According to r2SCAN+rVV10, a neutral vanadium vacancy defect (Va_V) (10-fold site) in V2TiZrSi8 (P1) (supercell size: 36 atoms) has a density of states within about 0.4 eV of the Fermi level of 0.374 states/eV per atom.
At the HSE06 hybrid DFT level, RhRuSr2Si2 (P-4m2) (remark: doubtful: it relaxed to a cell whose proportions differ from the given one's by over 8%) shows a density of states within about 0.4 eV of the Fermi level of 0.446 states/eV per atom, a shear modulus (Hill average) of 32.75 GPa, a Young's modulus (Hill average) of 76.00 GPa, an elastic constant C11 of 163.0 GPa, an elastic constant C12 of 40.33 GPa and an elastic constant C13 of 13.01 GPa.
According to SCAN0, magnesium boron nitride (P63/mmc) has a calculated widest gap near the Fermi level of 3.414 eV and a calculated gap between filled and empty levels of 3.414 eV.
At the HISS level, Sc6AsS5 (C2/m) shows a volume of 17.9 Å³ per atom.